Q: What does r²SCAN+rVV10//rev-vdW-DF2 give for the reaction PtCl2(CO)* → PtCl(CO)* + Cl* on Si-terminated PtSi(011) (axes b < a < c) (remark: the same calculation in rev-vdW-DF2 missed its lab check; the saddle is mainly another motion than the bond's breaking; further bonds break past the saddle)?
A: The E$_{TS}$ − E$_{IS}$, with the adsorbed reactant as initial state is 0.01 eV.

Task: estimate the DFT-PBEsol result for the step running along the [001] direction on the (110) facet of Si$_2$W (C11b structure, unreconstructed, one layer high, from the vicinal (530) surface with terraces 9.1 Å wide) (remark: such dipoles came out smaller than the few measured ones).
Answer: step dipole moment per repeat unit (positive when it reduces the work function) -0.481 D

Task: estimate the r²SCAN-D4//ωB97X-D3(BJ) result for the gas-phase dissociation Si(O)MeCl → SiOCl + CH3 (remark: not checked against measurements).
Answer: bond dissociation energy (BDE) at 0 K 3.37 eV

Task: estimate the ωB97M-V//ωB97X-D3(BJ) result for the gas-phase dissociation SiCpH3⁻ → SiH3 + Cp⁻ (remark: not checked against measurements; the ion is at best metastable).
Answer: D(0 K) 0.61 eV

Q: What does r²SCAN+rVV10 give for the reaction BH3(g) → BH2* + H* (dissociative adsorption) at two neighbouring top atoms (bare Si and bare Si) on H-terminated Si(111) except at the reaction site (1.15 nm² cell) (remark: not checked against measurements)?
A: The E$_{ads}$ before reaction (negative = bound) is -1.26 eV and the energy of reaction, from isolated reactants to product is -2.31 eV.

Task: estimate the optB88-vdW//rev-vdW-DF2 result for CdI2-type Br$_2$Co (remark: not checked against measurements; open d shells are described poorly without a U).
Answer: ΔG$_f$(200 °C) from Co(s) and Br$_2$(g, 1 bar), harmonic approximation -0.337 eV atom⁻¹, ΔG$_f$(300 °C) from Co(s) and Br$_2$(g, 1 bar), harmonic approximation -0.289 eV atom⁻¹ and ΔG$_f$(400 °C) from Co(s) and Br$_2$(g, 1 bar), harmonic approximation -0.241 eV atom⁻¹

Q: What does ωB97M-V/SMD//B3LYP-D4 give for Y–O bond cleavage in Y(OH)$_2$(H$_2$O)-OY(OH)$_2$(H$_2$O) (a cluster model of Y$_2$O$_3$) by OH⁻ in aqueous solution (3 further explicit waters, etchant at 1 mol/L, hydrolysis) (remark: this method missed its lab check; the metal has fewer neighbors than in many solids, so may react far more easily than its film; the metal may hold too few waters; ωB97M-V's barriers on metals are below measured ones; forms with a further bridge, which can be much lower, were left out)?
A: The maximum Gibbs energy rise from the reactants or any minimum to a later transition state at 25 °C is 37.8 kJ mol⁻¹ and the log10 of the Eyring rate constant per bond (s⁻¹) at 25 °C and 1 M etchant is 6.2.

Q: What does r²SCAN+rVV10 give for AlCl3 adsorbed on the hydroxylated monoclinic HfO2 (001) surface (7.6 bridging OH/nm²) (non-dissociative adsorption, θ = 0.95 nm⁻²) (remark: at best metastable, as a reacted form is lower in r2SCAN+rVV10)?
A: The d$_{min}$(Cl_ads-Hf_surf) is 2.89 Å, the d$_{min}$(Al_ads-O_surf) is 1.76 Å, the length of the shortest O-H···Cl H-bond, measured from the surface H atom to the acceptor is 2.15 Å and the maximum change in Al–Cl bond length upon adsorption is 0.115 Å.

Q: What does r²SCAN (VASP) give for N on Si's site at the quadruple Shockley stacking fault (4,4) on (0001) in SiC (P63mc) (4H polytype, Zhdanov numbers counted towards the Si face, charge +1) (remark: not checked against measurements; uncertain by about 0.01 eV from the potential step across the fault)?
A: The energy change on moving the guest from a bulk cubic site on its lower-energy side of the polar fault to the site nearest the fault plane (negative if bound) is 0.179 eV and the energy change on moving the guest from a bulk cubic site on its lower-energy side of the polar fault to the lowest-energy site near the fault (negative if bound) is 0.107 eV.

Q: What does PBEsol on HSE06 geometries give for copper incorporated on the titanium sublattice in anatase O$_2$Ti (I4$_1$/amd) (charge +2, spin 5/2, about Cs symmetry, nucleus: Cu with 6 O at 1.93 to 2.01 Å, part of the defect and with the most spin) (remark: not checked against measurements; a lower, rearranged state exists)?
A: The copper-63 quadrupolar coupling constant is -1.92 MHz.

Q: What does harmonic transition-state theory on RPBE//rev-vdW-DF2 give for the reaction MoCl* + H* → Mo* + HCl* on Mo/Si-terminated tetragonal MoSi2(110) (remark: a lower minimum lies just before the saddle)?
A: The common logarithm of the rate constant of the forward reaction in s⁻¹ per site, at 200 °C and unit coverages is -9.8, the common logarithm of the rate constant of the forward reaction in s⁻¹ per site, at 300 °C and unit coverages is -5.9 and the common logarithm of the rate constant of the forward reaction in s⁻¹ per site, at 400 °C and unit coverages is -3.1.

Q: What does B2GP-PLYP-D3(BJ)//ωB97X-D3(BJ) give for the gas-phase dissociative electron attachment e⁻ + Mo(dmae)2 → Mo(dmae) + dmae⁻ (dmae: 2-dimethylaminoethoxo) (remark: not checked against measurements; a ground state's spin is unsure)?
A: The thermodynamic energy threshold E$_{thr}$ at 0 K is 3.58 eV.

Task: estimate the a collision-limit estimate on CCSD(T)//PBE0-D3(BJ) result for the gas-phase reaction SiMe3(vinyl) → SiMe3 + vinyl (remark: not checked against measurements).
Answer: upper-bound log10 k(p→∞) at 200 °C, with k in s⁻¹ -27.0, upper-bound log10 k(p→∞) at 300 °C, with k in s⁻¹ -18.9 and upper-bound log10 k(p→∞) at 400 °C, with k in s⁻¹ -13.3

Task: estimate the CCSD(T)//ωB97X-D3(BJ) result for the gas-phase ion-pair formation e⁻ + ZrMe3 → ZrMe2⁺ + CH3⁻ + e⁻ (remark: not checked against measurements).
Answer: thermodynamic energy threshold E$_{thr}$ at 0 K 9.34 eV

Q: What does harmonic transition-state theory on optB88-vdW//rev-vdW-DF2 give for F–H bond cleavage in adsorbed HF on Mo(111), leaving F* and H* (remark: the same calculation in rev-vdW-DF2 missed its lab check on barriers)?
A: The log10 of the forward rate coefficient in s⁻¹ at 200 °C is 13.0, the log10 of the forward rate coefficient in s⁻¹ at 300 °C is 12.9, the log10 of the forward rate coefficient in s⁻¹ at 400 °C is 12.9, the log10 of the reverse rate constant in s⁻¹ at 300 °C, per site at unit coverages is -1.2 and the log10 of the reaction probability per gas-surface collision at 300 °C is 0.0.

Task: estimate the PBE0-D3(BJ)/SMD//B3LYP-D4 result for the aqueous cleavage of the Si-O bond of Si(CH3)3-OSi(CH3)2(OSi(CH3)3) by acid hydrolysis with H3O⁺ (3 further explicit waters, etchant at 1 mol/L, direct path with no adduct) (remark: this method missed its lab check; the change with temperature is unreliable; probably too high, as the hydronium must stay beside the bond).
Answer: log10 of the Eyring rate constant per bond (s⁻¹) at 80 °C and 1 M etchant -2.1 and log10 of the Eyring rate constant per bond (s⁻¹) at 160 °C and 1 M etchant -0.8

Q: What does DFT-r2SCAN give for hcp Ru(10-10) roughened by 0.5 monolayer of its own atoms on random lattice sites and then under a thin melt-quenched RuO2 layer (layer of 42 atoms per nm², mean of 2 samples, cut with its top layer 0.78 Å above the next, 92 Å² surface cell) (remark: a learned potential made the layer)?
A: The average Ru-O bonding distance, added atoms to substrate atoms is 2.09 Å and the average Ru-Ru bond length between deposited atoms and substrate atoms is 2.83 Å.

Q: What does r²SCAN+rVV10 give for the reaction [C4H9S]* + HfCl4 → Cl* + [C4H9S]HfCl3* at a full inhibitor layer of butanethiol (bound by BuSH + OH* → C4H9S* + H2O; 3.1 per nm²), less one molecule per cell, on amorphous Ta$_2$O$_5$ surface with an OH density of 4.7 nm⁻² (1.27 nm² cell) (remark: an unconfirmed saddle; one patch of a glass that a learned potential made; the slab has a lower form)?
A: The Bader charge of the reacting Ta atom at the transition state is 2.86 e, the Bader charge of the reacting S atom at the transition state is -0.58 e, the Bader charge of the reacting Hf atom at the transition state is 2.46 e and the Bader charge of the reacting Cl atom at the transition state is -0.62 e.

Task: estimate the ωB97M-V//ωB97X-D3(BJ) result for the gas-phase dissociation CH2=CMeCOOMe → CH3OCO + CH3CCH2 (parent molecule: methyl methacrylate) (remark: not checked against measurements).
Answer: bond dissociation energy (BDE) at 0 K 4.38 eV

Task: estimate the DFT-r2SCAN result for a Zn atom (neighbours O at 1.96, 1.98, 2.03 and 2.43 Å; H at 1.68 Å; nearest metal Ga at 2.72 Å; 1.68 Å from the defect) at interstitial H (charge -1; as H on metal; nearest metals Zn at 1.7 Å, Ga at 1.7 Å, Zn at 2.9 Å, Zn at 3.0 Å and In at 3.3 Å) in amorphous In-Ga-Zn oxide (In:Ga:Zn = 1:1:2) (remark: not checked against measurements; a learned potential made the glass; usually not the lowest form at this charge; includes a lasting rearrangement of the glass; without the cell's charged background, about 0.2 eV higher per unit of positive charge; with the core hole its sign may differ).
Answer: initial-state zinc 1s core-electron binding energy minus its mean value in the film without defects 0.29 eV and initial-state Zn 1s core-level binding energy shift relative to the same atom in the defect-free structure 0.38 eV

Task: estimate the HSE06+rVV10 on r²SCAN+rVV10 geometries result for one Sb atom on free-standing pristine monolayer h-BN (remark: not checked against measurements; assumes that the spin changes freely).
Answer: energy barrier for passing through the monolayer from the landing site 10.11 eV

Q: What does HSE06 + transition-state theory with a kT/h prefactor give for a regular Si-Ge bond near the interface of SiO2 on Ge(001) (0.2 Å into the amorphous SiO2 from interface 2, total charge 0, reaction: Si-Ge + H2 → Si-H + H-Ge) (remark: one path at one site in one model; not checked against measurements)?
A: The log10 of the backward rate constant in s⁻¹, including ZPE correction, at 125 °C is -2.4 and the log10 of the backward rate constant in s⁻¹, including ZPE correction, at 400 °C is 4.1.

Q: What does DFT-r2SCAN give for an interstitial hydrogen atom in ordered Hf$_{0.5}$Zr$_{0.5}$O$_2$ (Pc) (polar orthorhombic phase, Hf and Zr in alternate (001) planes, charge -1, C1 symmetry, local vibrational mode: the highest of 3)?
A: The harmonic vibrational wavenumber is 1564 cm^-1, the ω$_{harm}$ (96-site cell, 1 k-point) is 1562 cm^-1 and the harmonic frequency with the defect's H replaced by D is 1118 cm^-1.

Task: estimate the DFT-r2SCAN result for manganese at the Σ5 (310)[001] symmetric tilt grain boundary in fcc rhodium (substituting for Rh 1.8 Å from the boundary plane, one solute atom per 0.91 nm²) (remark: this method missed its lab check).
Answer: solute binding energy relative to a substitutional site in bulk Rh, negative if bound -0.04 eV

Q: What does ωB97X-D3(BJ) give for gaseous Cr(CO)2⁻ (quartet, anion of: dicarbonylchromium) (remark: a ground state's spin is unsure)?
A: The q$_{Hirshfeld}$(Cr) is 0.02 e, the Hirshfeld charge per carbonyl ligand is -0.51 e, the unpaired spin population on chromium from Hirshfeld analysis is 3.97 and the ρ$_{spin}$ per CO ligand (Hirshfeld) is -0.49.

Q: What does CCSD(T)//ωB97X-D3(BJ) give for the gas-phase dissociative ionization e⁻ + Mg(NH2)(NEtMe) → Mg(NH2) + NEtMe⁺ (rearranged) + 2 e⁻ (remark: not checked against measurements)?
A: The thermodynamic energy threshold E$_{thr}$ at 0 K is 8.28 eV.

Task: estimate the B3LYP-D4/C-PCM result for TS1 for Si–O bond cleavage in Si(OH)$_2$F-OSiH$_3$ (SiO$_2$ cluster model) by aqueous H$_2$F$_3$⁻ (3 further explicit waters, etchant at 1 mol/L, associative path; at this point: Si-F forms).
Answer: Si–O distance to the leaving group 1.629 Å, magnitude of the imaginary wavenumber 187 cm^-1, length of the partially formed Si-F bond 2.261 Å and ∠(incoming group···central atom–leaving group) 81 degrees

Task: estimate the HISS result for a regular Si-O bond near the interface of amorphous SiO2 on amorphous InGaZnO4 (0.4 Å into the amorphous InGaZnO4 from interface 1, total charge 0, reaction: Si-O + H2 → Si-H + H-O) (remark: one path at one site in one model; not checked against measurements).
Answer: forward energy barrier 1.89 eV, backward barrier 1.93 eV and energy difference between final and initial states, E$_f$ − E$_i$ -0.04 eV

Task: estimate the r²SCAN+rVV10 result for an originally pristine, bare β-phase Si$_3$N$_4$(10$\bar{1}$0) surface with 3 O in place of 2 N at each of 1.5 locations per square nanometer (1.32 nm² cell) (remark: a rebuilt layer, which a real surface needn't reach; from a provisional projection).
Answer: ⟨ICOHP⟩ of O–Si bonds, added O bound to 2 Si -8.38 eV and mean oxygen–silicon bond order (ICOBI) for added oxygen bound to 2 Si 0.74

Q: What does a collision-limit estimate on PBE0-D3(BJ) give for the gas-phase reaction SeMe(NEtMe) → SeMe + NEtMe (remark: not checked against measurements)?
A: The upper-bound log10 k(p→∞) at 200 °C, with k in s⁻¹ is -2.0, the upper-bound log10 k(p→∞) at 300 °C, with k in s⁻¹ is 1.6 and the upper-bound log10 k(p→∞) at 400 °C, with k in s⁻¹ is 4.2.

Task: estimate the HSE06 + Boltzmann transport with a constant mean free path result for In$_2$IrSr (Cmcm) (r2SCAN structure, axes a < c < b) (remark: the same calculation in r2SCAN missed its lab check; the mean Hall coefficient's sign depends on the scattering that is assumed; so anisotropic that a polycrystal's value can lie far from the mean).
Answer: low-field Hall coefficient R$_0$ for H ∥ a at T = 295 K -7.85 ×10⁻¹⁰ m³/C, ordinary R$_H$ (B ∥ b, B → 0, 295 K) 1.18 ×10⁻¹⁰ m³/C, low-field ordinary Hall coeff. (295 K, B ∥ c, n-type negative) 1.75 ×10⁻¹⁰ m³/C and ordinary Hall effect (OHE) coefficient averaged over orientations at 295 K (weak field, negative for electrons) -1.64 ×10⁻¹⁰ m³/C

Task: estimate the DFT-HSE06 result for O vacancy close to the Ge(001)/GeO$_2$ interface (2.5 Å into the amorphous GeO2 from interface 2, at a site bonded to 2 Ge) (remark: one site in one model; one charge is only metastable; not converged with the cell's size; this method missed its lab check; includes rebonding).
Answer: vertical charge transition level above the Ge VBM (charge +1 → 0) 0.89 eV, reorganisation energy released in charge state 0 after vertical charge transition from +1 1.56 eV and mass-weighted structural difference between the equilibrium geometries in charge states +1 and 0 23.0 amu^½ Å